Calculated properties

r2SCAN meta-GGA run on AgBSe2 (I-42d) finished: r2SCAN gap without the coupling = 2.14 eV
r2SCAN meta-GGA run on ZrHTeBr (R3m) finished: r2SCAN gap without the coupling = 1.64 eV
r2SCAN meta-GGA run on C5H5AuClNO (P-1) finished: r2SCAN gap without the coupling = 2.18 eV
r2SCAN meta-GGA run on tinaksite (K2NaCa2TiSi7O19(OH)) finished: r2SCAN gap without the coupling = 4.02 eV
r2SCAN meta-GGA run on C14H13N3O4S (P-1) finished: r2SCAN gap without the coupling = 2.00 eV
r2SCAN meta-GGA run on C3H8INO2 (P21/c) finished: r2SCAN gap without the coupling = 4.18 eV
r2SCAN meta-GGA run on BaSrZnAs2 (Cmc21) finished: r2SCAN gap without the coupling = 0.86 eV
r2SCAN meta-GGA run on C10H10B2N4 (P21/m) finished: r2SCAN gap without the coupling = 4.34 eV
r2SCAN meta-GGA run on α-PbO2-type magnesium dihydride finished: r2SCAN gap without the coupling = 4.29 eV
r2SCAN meta-GGA run on CoTeBr (R3m) finished: r2SCAN gap without the coupling = 0.97 eV
r2SCAN meta-GGA run on Ba5Bi2O2 (C2/m) finished: r2SCAN gap without the coupling = 1.24 eV
r2SCAN meta-GGA run on MgTaOsAl (F-43m) finished: r2SCAN gap without the coupling = 0.72 eV
r2SCAN meta-GGA run on CdF2·2H2O (C2/m) finished: r2SCAN gap without the coupling = 4.53 eV
r2SCAN meta-GGA run on RaAl2Sb2O7 (R32) finished: r2SCAN gap without the coupling = 3.85 eV
r2SCAN meta-GGA run on Cs2PdTeS (Imm2) finished: r2SCAN gap without the coupling = 1.15 eV
r2SCAN meta-GGA run on RbPO3 (Cmcm) finished: r2SCAN gap without the coupling = 5.27 eV
r2SCAN meta-GGA run on LaAg(CO3)2 (C2/c) finished: r2SCAN gap without the coupling = 3.67 eV
r2SCAN meta-GGA run on KAgHfS3 (P21/m) finished: r2SCAN gap without the coupling = 1.24 eV
r2SCAN meta-GGA run on BiZnF5 (C2/c) finished: r2SCAN gap without the coupling = 4.47 eV
r2SCAN meta-GGA run on C6H6N2O2 (P21/c) finished: r2SCAN gap without the coupling = 1.40 eV
r2SCAN meta-GGA run on Rb2NaP (P63/mmc) finished: r2SCAN gap without the coupling = 0.70 eV
r2SCAN meta-GGA run on Na5SrNbP4 (Cc) finished: r2SCAN gap without the coupling = 1.58 eV
r2SCAN meta-GGA run on dialuminum triselenide (Cc) finished: r2SCAN gap without the coupling = 2.54 eV; vs experiment: band gap 3.1 eV (α, monoclinic)
r2SCAN meta-GGA run on Tl3B3Se10 (P-1) finished: r2SCAN gap without the coupling = 1.61 eV
r2SCAN meta-GGA run on LiAcI4 (C2/m) finished: r2SCAN gap without the coupling = 2.84 eV
r2SCAN meta-GGA run on C4H10Cl2NOP (P21/c) finished: r2SCAN gap without the coupling = 4.85 eV
r2SCAN meta-GGA run on KGeAs (P63mc) finished: r2SCAN gap without the coupling = 0.68 eV
r2SCAN meta-GGA run on HgGa2SeS3 (P1) finished: r2SCAN gap without the coupling = 1.83 eV
r2SCAN meta-GGA run on LaF3 (Pmmn) finished: r2SCAN gap without the coupling = 6.27 eV; vs experiment: LaF3 (P-3c1): band gap 10.0 eV (approximate value)
r2SCAN meta-GGA run on LiNbOsGe (F-43m) finished: r2SCAN gap without the coupling = 0.49 eV
r2SCAN meta-GGA run on C16H16HgN2O8S2 (P-1) finished: r2SCAN gap without the coupling = 2.57 eV
r2SCAN meta-GGA run on Cs2RbHgH5 (I4/mcm) finished: r2SCAN gap without the coupling = 3.05 eV